| Formula | Symmetry | Case | Functional | Remark | Result | experiment |
|---|---|---|---|---|---|---|
| Y2Co5Ni5 | Pmmm | Pt substituting for Ni (next to 4 Co and 4 Ni), 1 in 10 | r2SCAN | - | unit cell dimension a 4.016 Å; length of lattice vector b 4.726 Å; c-axis lattice parameter 8.771 Å; average distance from the dopant site to its 8 nearest neighbors 2.587 Å; volumetric strain based on volume per atom 1.918 % | - |
| RbBiF6 | R-3 | (11-20) surface, 7.8 Å film | r2SCAN | - | ionization potential 10.3 eV | - |
| Sn$_{7}$Ge$_{7}$Si$_{2}$ | P3m1, trigonal | neutral Ge vacancy (site 1 of 7), 48-atom simulation cell | r2SCAN | - | mean radial shift ⟨Δr⟩ of the defect's first neighbours (negative if inward) -0.481 Å; greatest distance moved by any host atom 1.973 Å | - |
| Y4GaTeSe2 | P2/m | neutral Ga-on-Se antisite (site 2 of 2), 32-atom cell, from the pure elements | SevenNet-l3i5 (machine-learned potential) | - | formation energy E$_{f}$ 2.6 eV | - |
| AuAsTe | P$\bar{1}$, triclinic | - | PBEsol | - | Debye temperature Θ$_{D}$ from the average sound velocity 152.7 K | - |
| RbHgF2Br | P21/m | (010) surface, 7.3 Å film | LDA | - | electron affinity (EA) 4.1 eV | - |
| Sr$_{2}$CuZn$_{2}$Sb$_{3}$ | P6$_{3}$/mmc, hexagonal | - | r2SCAN | - | unit cell dimension a 4.516 Å; c-axis lattice parameter 24.27 Å | - |
| Au$_{3}$Al$_{2}$ | Pnma, orthorhombic | substitutional In impurity at the Au site (next to 6 Al and 4 Au), 1/24 substitution | LDA | doubtful: it includes the strain energy of another functional's geometry | substitutional energy 1.4 eV | - |
| ScCu$_{4}$P$_{2}$ | P4$_{2}$/mnm, tetragonal | neutral P vacancy, 28-atom supercell, referenced to the pure elements | HSE06 | doubtful: it includes the strain energy of another functional's geometry | formation energy E$_{f}$ 2.3 eV | - |
| NiAs-type BaO | P63/mmc | (11-20) surface, 3.7 Å film | HSEsol | doubtful: it includes the strain energy of another functional's geometry | surface energy σ 0.4 J/m^2 | - |
| YCoAl$_{2}$ (001) surface | Cmcm, orthorhombic | 3.5 Å thick | r2SCAN | - | surface energy σ 1.8 J/m^2 | - |
| SbPS$_{3}$ | Pmn2$_{1}$, orthorhombic | - | r²SCAN+D3(BJ) | - | heat of formation -0.2 eV per atom | - |
| SiO$_{2}$ | P2$_{1}$2$_{1}$2$_{1}$, orthorhombic | - | DD-r²SCANH | - | calculated max. energy gap near E$_{F}$ 10.52 eV; calculated HOMO-LUMO gap 10.52 eV | SiO2 (phase not stated): band gap = 9.0 eV (300 K) |
| PdPtNi$_{2}$GeTi | P4mm, tetragonal | - | r2SCAN | - | alloy formation enthalpy from the P4mm parent compounds Pd$_{2}$Ni$_{2}$GeTi and Pt$_{2}$Ni$_{2}$GeTi 26.62 meV atom⁻¹ | - |
| TiSi | Cmmm, orthorhombic | - | r²SCAN+rVV10 | - | density of states within about 0.4 eV of the Fermi energy 0.542 states/eV per atom | - |
| Pb4CdSeSTe3 | Cm | - | PBEsol | - | atomic volume 29 Å³/atom | - |
| TiTa$_{5}$C$_{3}$ | R3, rhombohedral | substitutional Nb impurity at the Ta site (site 2 of 3), 1/20 substitution | r2SCAN | - | substitutional energy 0.2 eV | - |
| Sc$_{2}$ZrO | Cmmm, orthorhombic | - | r2SCAN | - | unit cell dimension a 4.845 Å; length of lattice vector b 9.114 Å; c-axis lattice parameter 3.189 Å; ρ$_{calc}$ 4.649 g cm⁻³; average nearest-neighbor distance 2.230 Å; minimum atomic pair distance r$_{min}$ 2.166 Å | - |
| ScZrFeSiGe | Cm, monoclinic | - | PBEsol | - | atomic volume 16 Å³/atom | - |
| Ba$_{3}$SrHf$_{2}$Se$_{8}$ | Pm, monoclinic | - | BEEF-vdW | - | electron effective mass 0.66 m_0 | - |
| Engel's salt (KMgH$_{9}$C$_{2}$O$_{10}$) | - | neutral O vacancy (site 4 of 5), 46-atom supercell, referenced to the pure elements | PBEsol+D3 | doubtful: it includes the strain energy of another functional's geometry | formation energy E$_{f}$ 4.8 eV | - |
| Na$_{3}$Ba$_{3}$AsSb$_{2}$ | P$\bar{6}$2m, hexagonal | - | revTPSS | - | direction-averaged hole mass m$_{h}$ (harmonic mean) 0.261 m_0 | - |
| Al$_{4}$NP$_{2}$As | Pmm2, orthorhombic | - | HSE06 | doubtful | calculated electronic band gap 0.3 eV | - |
| ZrRuNiIn | F$\bar{4}$3m, cubic | - | optB88-vdW | - | density of states within about 0.4 eV of the Fermi energy 0.677 states/eV per atom | - |